Q: What does r²SCAN give for Ag impurity at the (10-13) symmetric tilt boundary with [1-210] tilt axis in hexagonal close-packed Ru (solute coverage of one atom per 0.67 nm²) (remark: this method missed its lab check)?
A: The segregation energy at the most stable site, relative to a substitutional site in bulk Ru (negative = favorable segregation) is -0.74 eV.